First-principles data

According to PBEsol, Zn₃MgO₄ (No. 8) (+1% uniaxial strain along [001]) has a lattice constant a of 11.80 Å, a lattice constant b of 3.242 Å, a lattice constant c of 5.665 Å, a density of 4.967 g/cm³, a mean distance to the nearest neighbour of 1.971 Å and a shortest distance from Mg to its first shell of neighbours of 1.961 Å. According to PBEsol, PdPtSi₂ (No. 26) (+2.4% biaxial strain in the (010) plane) has a volume of 15.0 Å³ per atom. At the r²SCAN level, Al3NSb2 (P3m1) shows a density of states within about 0.4 eV of the Fermi level of 0.096 states/eV per atom. According to SevenNet-0 (machine-learned potential), Sr2ZrTiO6 (P4/mbm) has a highest zone-centre vibration of the computed cell of 785.8 cm⁻¹ and an energy relative to the I4/m order of 0.697 meV/atom.